ZnAuTi2 in P4/mmm
functional: DFT (r2SCAN)
optical absorption per unit volume of a small spherical particle in water between 400 and 700 nm: 16 μm²/μm³
optical absorption per unit volume of a small spherical particle in water between 700 and 1350 nm: 7.3 μm²/μm³

Mg3Rh4Sb in R-3m
functional: DFT (r2SCAN)
optical absorption per unit volume of a small spherical particle in water between 400 and 700 nm: 19 μm²/μm³
optical absorption per unit volume of a small spherical particle in water between 700 and 1350 nm: 5.2 μm²/μm³

D03 Ni3Sb
functional: DFT (r2SCAN)
optical absorption per unit volume of a small spherical particle in water between 400 and 700 nm: 22 μm²/μm³
optical absorption per unit volume of a small spherical particle in water between 700 and 1350 nm: 8.2 μm²/μm³

Au2Ag4Sr3 in C2/m
functional: DFT (r2SCAN)
optical absorption per unit volume of a small spherical particle in water between 400 and 700 nm: 30 μm²/μm³
optical absorption per unit volume of a small spherical particle in water between 700 and 1350 nm: 11 μm²/μm³

Sc2LaO4 in Cmcm
functional: DFT (r2SCAN)
optical absorption per unit volume of a small spherical particle in water between 400 and 700 nm: 8.8 μm²/μm³
optical absorption per unit volume of a small spherical particle in water between 700 and 1350 nm: 28 μm²/μm³

Y3Cu4B4C3 in I4/mmm
functional: DFT (r2SCAN)
optical absorption per unit volume of a small spherical particle in water between 400 and 700 nm: 19 μm²/μm³
optical absorption per unit volume of a small spherical particle in water between 700 and 1350 nm: 10 μm²/μm³

Al3Rh4Mn in I4/mmm
functional: DFT (r2SCAN)
optical absorption per unit volume of a small spherical particle in water between 400 and 700 nm: 15 μm²/μm³
optical absorption per unit volume of a small spherical particle in water between 700 and 1350 nm: 5.7 μm²/μm³

Mg2Ni2In in C2/c
functional: DFT (r2SCAN)
optical absorption per unit volume of a small spherical particle in water between 400 and 700 nm: 16 μm²/μm³
optical absorption per unit volume of a small spherical particle in water between 700 and 1350 nm: 4.7 μm²/μm³

Cu4Ba3As4 in C2/m
functional: DFT (r2SCAN)
optical absorption per unit volume of a small spherical particle in water between 400 and 700 nm: 14 μm²/μm³
optical absorption per unit volume of a small spherical particle in water between 700 and 1350 nm: 3.3 μm²/μm³

Sn2Ni4MnCr in R-3m
functional: DFT (r2SCAN)
optical absorption per unit volume of a small spherical particle in water between 400 and 700 nm: 19 μm²/μm³
optical absorption per unit volume of a small spherical particle in water between 700 and 1350 nm: 8.2 μm²/μm³

Ni6GaB2 in Immm
functional: DFT (r2SCAN)
optical absorption per unit volume of a small spherical particle in water between 400 and 700 nm: 19 μm²/μm³
optical absorption per unit volume of a small spherical particle in water between 700 and 1350 nm: 4.6 μm²/μm³

Mg2GaAl2 in Cmmm
functional: DFT (r2SCAN)
optical absorption per unit volume of a small spherical particle in water between 400 and 700 nm: 5.5 μm²/μm³
optical absorption per unit volume of a small spherical particle in water between 700 and 1350 nm: 1.6 μm²/μm³

SnGaAu4 in C2/m
functional: DFT (r2SCAN)
optical absorption per unit volume of a small spherical particle in water between 400 and 700 nm: 18 μm²/μm³
optical absorption per unit volume of a small spherical particle in water between 700 and 1350 nm: 3.0 μm²/μm³

RhMo in P4/mmm
functional: DFT (r2SCAN)
optical absorption per unit volume of a small spherical particle in water between 400 and 700 nm: 6.9 μm²/μm³
optical absorption per unit volume of a small spherical particle in water between 700 and 1350 nm: 2.8 μm²/μm³

PtAg2NaBr8 in P2/m
functional: r²SCAN+rVV10
optical absorption per unit volume of a small spherical particle in water between 400 and 700 nm: 11 μm²/μm³
optical absorption per unit volume of a small spherical particle in water between 700 and 1350 nm: 4.4 μm²/μm³

Zn3Au2RhY3 in P-62m
functional: DFT (r2SCAN)
optical absorption per unit volume of a small spherical particle in water between 400 and 700 nm: 22 μm²/μm³
optical absorption per unit volume of a small spherical particle in water between 700 and 1350 nm: 5.6 μm²/μm³